Computed values

Compound	Space group	Theory	Plasma energy ħω_p [eV]	rms band velocity at the Fermi level [×10⁵ m/s]	Bulk resistivity × electron mean free path [×10⁻¹⁶ Ω m²]	Lowest free-carrier plasma energy [eV]	ω_p,max [eV]	Resistivity–mean free path product along the best axis [×10⁻¹⁶ Ω m²]
Ca3Ag2Ga4	C2/m	DFT (r2SCAN)	3.72	5.47	21.1	2.78	4.32	15.4
Hf8In2C3N3	P-3m1	DFT (r2SCAN)	2.80	4.60	29.8	1.94	3.14	24.1